We ran PBEsol on TaVCN (space group No. 156) ((10-10)-plane biaxial strain: +1.5%) and found that its lattice parameter c is 5.570 Å, its calculated density is 10.59 g/cm^3, its mean distance to the closest neighbouring atom is 2.133 Å, its distance from nitrogen to the closest atom in its first coordination shell is 2.124 Å, its distance from N to its farthest first-shell neighbor is 2.224 Å and its strain perpendicular to the (10-10) plane is -0.894 %.